According to r2SCAN+D3(BJ), CdCN2 (I-42d) (remark: doubtful: it includes the strain energy of another functional's geometry) has a formation energy per atom of 0.0 eV/atom. At the optB88-vdW level, La2Pd3TiGe4 (lanthanum palladium titanium germanide) (C222, No. 21) shows an electronic density of states near the Fermi level (within about 0.4 eV) of 0.515 states/eV per atom. At the PBEsol level, ordered GaP0.6As0.4 (Imm2, No. 44) (remark: without LO-TO splitting) shows a maximum zone-center phonon frequency (no LO-TO splitting) of 376 1/cm. According to r2SCAN, the Sr-Mg-Ni-In compound Sr2MgNiIn6 (P-3m1, No. 164) has a cell parameter a of 6.948 angstrom, a lattice parameter c of 6.305 angstrom, a ρ_calc of 5.968 g cm⁻³, an average nearest-neighbor distance of 2.785 angstrom and a shortest interatomic distance of 2.551 angstrom. At the TM level, a film, in (001) orientation, of BaCuSe2 (barium copper selenide) (about 9 Å thick (on the ordered crystal's own axes)) shows a work function φ of 4.9 eV. At the HISS level, a (100)-oriented surface of KNa2CrO4 (potassium sodium chromium oxide) (I-42m, No. 121) (8.6 Å film) shows a net spin moment of 0.1 μB per atom. According to HSE12s, the (110) surface of TaW2Mo (P4mm) (6.7 Å film) has a work function φ of 4.8 eV. According to EV93, a film, in (110) orientation, of MoMnAs (molybdenum manganese arsenide) (about 8 Å thick (on the ordered crystal's own axes)) has a net spin moment of 0.2 μB per atom. At the r2SCAN level, the La-Ag-Al-In compound LaAg2AlIn (P4/mmm, No. 123) shows a formation energy per atom of -0.4 eV/atom. At the r2SCAN level, UWB4 (uranium tungsten boride) (Cmmm, No. 65) shows an electronic density of states near the Fermi level (within about 0.4 eV) of 0.477 states/eV per atom, a spin polarization near the Fermi level of 27.27 % and a maximum site-projected spin moment of 1.736 μ_B. According to r2SCAN+D3(BJ), a (010)-oriented surface of ordered Cd0.2Hg0.8S0.4Se0.6 (Imm2, No. 44) (8.5 Å film) (remark: doubtful: it includes the strain energy of another functional's geometry) has a surface energy per unit area of 0.3 J/m2. At the r2SCAN level, SnZrSSe3 (Pm, No. 6) shows a conduction-band effective mass of 0.80 m_0. According to BEEF-vdW, a (100)-oriented surface of YRh2GaSi (yttrium rhodium gallium silicide) (P4/nmm, No. 129) (6.1 Å film) (remark: doubtful: it includes the strain energy of another functional's geometry) has a surface energy per unit area of 1.5 J/m2. At the r2SCAN level, a neutral Mn interstitial in MnTlAsI6 (P312, No. 149) (27-atom cell) shows a theoretical widest gap in the density of states around EF of 1.233 eV and a theoretical E_LUMO − E_HOMO of 1.233 eV. According to PET-MAD-S 1.6 (machine-learned potential), BaAuIn2Si (barium gold indium silicide) (I4mm, No. 107) has an average volume per atom of 25 Å³ per atom. According to PBEsol, CaY2As2 (calcium yttrium arsenide) (P4/mbm, No. 127) has a formation energy per atom of -1.2 eV/atom. According to HSE06@PBE, the (10-10) surface of wurtzite CdSe (P63mc) (7.5 Å film) has a theoretical band-gap energy of 2.1 eV. In the lab, bulk CdSe (wurtzite, P63mc) shows a band gap of 1.73 eV (at Γ). At the PBEsol level, a neutral C interstitial in VTiCSi (Pmm2, No. 25) (32-atom cell, from the pure elements) shows an energy of formation of 0.1 eV. At the HSE06 level, a (11-20)-oriented surface of Ti-Cu-Al compound Ti4CuAl3 (R3m, No. 160) (4.3 Å film) shows a theoretical band-gap energy of 0.0 eV. According to r2SCAN+D3(BJ), In at the Cd position in CdRb2SbH (P2_1/m, No. 11) (1 in 6) has a net magnetic moment of the simulation cell (spin only) of 1 μ_B and a maximum site-projected spin moment of 0.058 μ_B. According to r2SCAN+rVV10, a neutral Fe vacancy in FeCo3Si4 (R3) (32-atom cell, from the pure elements) (remark: doubtful: it includes the strain energy of another functional's geometry) has an energy of formation of 0.7 eV. According to HSE06, a (001)-oriented surface of PbCs2Cl2Br2 (I4/mmm, No. 139) (8.9 Å film) has an electron affinity (EA) of 2.2 eV. According to r2SCAN+SOC, Pt at the Au position (14-fold site) in CaAu6Si2 (calcium gold silicide) (P4/mmm, No. 123) (1 in 24) (remark: doubtful: it includes the strain energy of another functional's geometry) has a ΔE_sub of -0.2 eV. According to AM05, Rh at the Pb position in beta-lead(IV) oxide (1 in 8) (remark: doubtful: the moment doesn't fit the electron count, so bands are partly filled on this k-mesh) has a net magnetic moment of the simulation cell (spin only) of 1.222 μ_B and a maximum site-projected spin moment of 0.654 μ_B.